Simulation summary

* Cu self-diffusion along the coincidence interface of Cu(111) with N-terminated wurtzite AlN(000-1), matched at 13:9 surface cells, rotated by 13.9°, AlN strained by -2.2% and -2.2%: DFT (PBEsol) (remark: the same calculation in r2SCAN missed its lab check; an idealized interface) formation energy of a Cu vacancy, E$_{f}$^vac 0.50 eV, formation energy of the Cu self-interstitial atom (SIA) -0.10 eV
* anatase TiO2 with 4 Al for Ti and 4 Sb for Ti in 8 formula units, lowest arrangement found, stress-free: r2SCAN+rVV10 (remark: this method missed its lab check; these methods wrongly put other TiO2 phases below rutile) energy relative to rutile 249.3 meV per formula unit
* bare W(110) slab, reaction Ru(EtCp)2 → Ru(EtCp)* + EtCp* (Ru(EtCp)2 = bis(ethylcyclopentadienyl)ruthenium) at a full inhibitor layer of trimethoxy(propyl)silane (bound by Si(nPr)(OMe)3 → SiC5H13O2* + CH2O* + ½ H2; 2.0 per nm²), at a gas pressure of 10 Pa, in a 1.48 nm² simulation cell: transition-state theory on r2SCAN+rVV10 (remark: not checked against measurements; a structure isn't fully relaxed; from a constrained structure, not a true saddle; includes a rearrangement of the surface; the inhibitors move aside, over an unknown barrier; with estimated vibrations) log10 of the frequency factor for reaction of the adsorbed molecule in s⁻¹ at 250 °C 12.6, decadic logarithm of the rate coefficient in s⁻¹ for reaction out of the adsorbed state at 250 °C -27.1
* isolated Se⁰–Os⁰ atom pair, unrestricted formalism, lowest electronic state obtained: scalar-relativistic Hartree-Fock (remark: unlike r2SCAN's) net number of unpaired spins at a separation of 1.6 Å 2, net number of unpaired spins at a separation of 1.8 Å 4
* CH$_{2}$C(O)N(a) → CH$_{2}$CN(a) + O(a) on the Cu(111) facet: rev-vdW-DF2 (remark: this method missed its lab check) activation barrier relative to the adsorbed reactant 0.85 eV
* 4H-silicon carbide, iron interstitial defect, 4H polytype, charge +1, spin 3/2, about C3v symmetry, nucleus: Si with 4 C at 1.86 to 1.94 Å and 1 Fe at 2.48 Å, 2.48 Å from the atom with the most spin, mean of 3 alike: r2SCAN on HSE06 geometries Voronoi spin population of the atom 0.004 electrons
* CH$_{2}$CHCHCH$_{2}$O(a) → CH$_{2}$CHCHCHO(a) + H(a) on the Rh(111) facet: rev-vdW-DF2 carbon-hydrogen distance in the activated complex (bond being broken) 1.59 Å, abs(ν$_{imag}$) at the TS, rigid slab 674 cm^-1, Bader charge on the adsorbate in the transition state (net) -0.40 e, ΔE$_{ZPE}$‡ for the forward reaction -0.17 eV
* amorphous Al2O3 on amorphous In3GaZn2O8, interstitial H (charge +1; 4.1 Å into the amorphous Al2O3 from the interface; nearest its centre are H at 0.0 Å, O at 1.0 Å and O at 1.5 Å) in a stack: PBEsol on HSE06 geometries (remark: atoms' shifts narrowly missed their lab check; one small model of the interface; includes a wider rearrangement of the stack) initial-state shift in the 1s binding energy of one oxygen atom caused by the defect centered 1.0 Å away 1.24 eV, initial-state shift in the 1s binding energy of one oxygen atom caused by the defect centered 1.5 Å away 0.47 eV, initial-state shift in the 2p binding energy of one aluminum atom caused by the defect centered 2.1 Å away 0.40 eV, initial-state shift in the 2p binding energy of one aluminum atom caused by the defect centered 2.2 Å away 0.40 eV, initial-state shift in the 1s binding energy of one oxygen atom caused by the defect centered 2.3 Å away 0.37 eV, initial-state shift in the 2p binding energy of one aluminum atom caused by the defect centered 2.4 Å away 0.34 eV
* F_O in amorphous In-Ga-Zn-O (In:Ga:Zn = 2:3:1), at an O site originally bonded to Ga at 1.86 Å, In at 2.05 Å, Ga at 2.23 Å: DD-PBE0 (remark: a learned potential made the glass; not checked against measurements; one site in one model; may include the glass's own relaxation) E$_{c}$ − ε(+/-) 0.32 eV
* quartz (silicon dioxide) [P3$_{2}$21], hydrogen-on-oxygen substitution: DD-RSH-CAM (remark: this method missed its lab check on levels) 0–0 transition energy for hole capture starting from charge state 0 7.07 eV, lattice relaxation energy for hole capture by the 0 charge state 2.19 eV, mean phonon energy of the q → q + 1 hole-capture transition with q = 0 116 meV, classical nonradiative hole-trapping barrier (defect charge 0 before capture) 2.71 eV, luminescence band maximum for radiative capture of a hole by the defect with charge 0 4.88 eV, spectral width of the emission at room temperature (h⁺ capture, initial q = 0) 1.20 eV
* 180° ferroelectric domain wall parallel to (010) in the polar orthorhombic (Pca2_1) phase of Hf$_{0.5}$Zr$_{0.5}$O$_{2}$, with the tetragonal pattern reversed and the polar layers in register, which is locally Pbca, cations ordered in planes that alternate along c, at +1% biaxial strain across the polar axis: LDA on r2SCAN+rVV10 geometries (remark: not checked against measurements) DW energy -18.1 mJ/m², barrier for the whole wall to move one step, with oxygen staying in its cation tetrahedron 572.0 mJ/m²
* the reactant complex of the gas-phase ligand exchange SiH3N(CH3)2 + Al(C2H5)3 → SiH3CH2CH3 + Al(N(CH3)2)(C2H5)2, singlet: r2SCAN-D4//ωB97X-D3(BJ) (remark: not checked against measurements) ΔH_298 with respect to the isolated reactants -91.3 kJ mol⁻¹